Simulation summary

## amorphous In-Zn oxide (In:Zn = 1:5), Zn atom (bonded to 4 O; 3.62 Å from the defect) at interstitial H (charge -1; as a hydroxyl; nearest metals Zn at 2.5 Å, Zn at 2.5 Å, Zn at 2.6 Å, Zn at 2.7 Å and In at 2.9 Å)
LAK on r2SCAN geometries results
remark: such values missed their lab check; a learned potential made the glass; it may ionize in a larger cell; metals trap two of the electrons, and in HSE06 such forms are almost never as stable as charge +1; includes a lasting rearrangement of the glass
⁶⁷Zn quadrupole coupling C_Q (eQV_zz/h): 24.7 MHz

## Ga-Zn-O in the amorphous phase (Ga:Zn at. ratio 1:1), Zn atom (bonded to 4 O; 3.27 Å from the defect) at interstitial H (charge -1; as H on metal; nearest metals Zn at 1.6 Å, Zn at 1.8 Å, Ga at 2.9 Å, Zn at 3.2 Å and Zn at 3.3 Å)
HSE06 on r2SCAN geometries results
remark: such values missed their lab check; a learned potential made the glass; usually not the lowest form at this charge
⁶⁷Zn quadrupole coupling C_Q (eQV_zz/h): 42.3 MHz